DFT results

α-quartz silicon(IV) oxide (P3_221, trigonal), oxygen self-interstitial (O_i), charge -1, C1 symmetry, atom: the defect's O, with 2 Si and 1 O as neighbours | DFT-r2SCAN | largest eigenvalue of the on-site force-constant matrix (all other atoms held fixed): 25.3 eV/Å² | middle eigenvalue of the on-site force-constant matrix with all other atoms held fixed: 18.5 eV/Å² | lowest eigenvalue of the single-atom Hessian (all other atoms frozen): 5.01 eV/Å²
alpha-aluminum(III) oxide, carbon–carbon complex (C_O–C_O), charge -2, C1 symmetry, atom: the defect's C with the longer distance to its nearest Al, with 4 Al and 1 C as neighbours | DFT-r2SCAN | largest eigenvalue of the on-site force-constant matrix (all other atoms held fixed): 37.2 eV/Å² | middle eigenvalue of the on-site force-constant matrix with all other atoms held fixed: 25.2 eV/Å² | lowest eigenvalue of the single-atom Hessian (all other atoms frozen): 10.8 eV/Å²
monoclinic HfO2 (P21/c), C on O's site, charge -2, at a 4-fold site of O, C1 symmetry, atom: the defect's C, with 4 Hf as neighbours | DFT-r2SCAN | largest eigenvalue of the on-site force-constant matrix (all other atoms held fixed): 29.0 eV/Å² | middle eigenvalue of the on-site force-constant matrix with all other atoms held fixed: 21.3 eV/Å² | lowest eigenvalue of the single-atom Hessian (all other atoms frozen): 19.0 eV/Å²
4H-carborundum, hydrogen–nitrogen complex (H_i–N_i), 4H polytype, charge 0, Cs symmetry, atom: the defect's H, with 1 C as neighbours | DFT-r2SCAN | largest eigenvalue of the on-site force-constant matrix (all other atoms held fixed): 30.5 eV/Å² | middle eigenvalue of the on-site force-constant matrix with all other atoms held fixed: 7.96 eV/Å² | lowest eigenvalue of the single-atom Hessian (all other atoms frozen): 4.32 eV/Å² | EZP(H) − EZP(D) in the harmonic approximation: 96 meV
diamond cubic elemental silicon, arsenic–carbon complex (As_Si–C_Si), charge -1, C3v symmetry, atom: the defect's C, with 3 Si as neighbours | DFT-r2SCAN | largest eigenvalue of the on-site force-constant matrix (all other atoms held fixed): 22.9 eV/Å² | middle eigenvalue of the on-site force-constant matrix with all other atoms held fixed: 21.9 eV/Å² | lowest eigenvalue of the single-atom Hessian (all other atoms frozen): 4.10 eV/Å²
monoclinic indium gallium zinc oxide (InGaZnO4) (P2/m, monoclinic), silicon–vacancy complex (Si_Ga–V_Zn), Ga and Zn ordered in rows, charge -1, C1 symmetry, atom: the defect's Si, with 4 O as neighbours | DFT-r2SCAN | largest eigenvalue of the on-site force-constant matrix (all other atoms held fixed): 48.0 eV/Å² | middle eigenvalue of the on-site force-constant matrix with all other atoms held fixed: 40.6 eV/Å² | lowest eigenvalue of the single-atom Hessian (all other atoms frozen): 30.3 eV/Å²
bixbyite In2O3 (Ia-3), interstitial O next to interstitial O, charge 0, C1 symmetry, atom: the other of the defect's two O, with 1 O and 2 In as neighbours | DFT-r2SCAN | largest eigenvalue of the on-site force-constant matrix (all other atoms held fixed): 27.9 eV/Å² | middle eigenvalue of the on-site force-constant matrix with all other atoms held fixed: 15.4 eV/Å² | lowest eigenvalue of the single-atom Hessian (all other atoms frozen): 2.77 eV/Å²
monoclinic hafnium zirconate (HfZrO4) (Pc, monoclinic), oxygen self-interstitial (O_i), polar orthorhombic phase, Hf and Zr in alternate (001) planes, charge 0, at a 3-fold site of O, C1 symmetry, atom: the defect's O, with 1 O, 2 Hf and 2 Zr as neighbours | DFT-r2SCAN (remark: the structure may be metastable in r2SCAN) | largest eigenvalue of the on-site force-constant matrix (all other atoms held fixed): 34.0 eV/Å² | middle eigenvalue of the on-site force-constant matrix with all other atoms held fixed: 15.0 eV/Å² | lowest eigenvalue of the single-atom Hessian (all other atoms frozen): 5.09 eV/Å²
beta-trisilicon tetranitride (P6_3/m, hexagonal), hafnium–magnesium complex (Hf_Si–Mg_Si), charge 0, C1 symmetry, atom: the defect's Mg, with 4 N as neighbours | DFT-r2SCAN | largest eigenvalue of the on-site force-constant matrix (all other atoms held fixed): 24.3 eV/Å² | middle eigenvalue of the on-site force-constant matrix with all other atoms held fixed: 18.7 eV/Å² | lowest eigenvalue of the single-atom Hessian (all other atoms frozen): 10.6 eV/Å²